Computed values

- S at the (10-12)[1-210] symmetric tilt grain boundary in hcp Ru, most stable interstitial site, one solute atom per 0.69 nm²: DFT (r2SCAN) (remark: this method missed its lab check) impurity segregation energy with respect to the substitutional position in bulk Ru (negative = attractive) -0.82 eV
- Co at the Ru(0001)/TiN(001) coincidence interface, substituting on the most compressed Ru site, one solute atom per 1.01 nm², matched at 16:11 surface cells, rotated by 4.3°, TiN strained by 3.1% and -0.2%: DFT (r2SCAN) (remark: not checked against measurements; an idealized interface, with no sites tried inside the TiN) impurity segregation energy with respect to the substitutional position in bulk Ru (negative = attractive) -0.35 eV